First-principles data

NaRhF6 in R-3
functional: DFT-HSE06
volume: 14 A^3/atom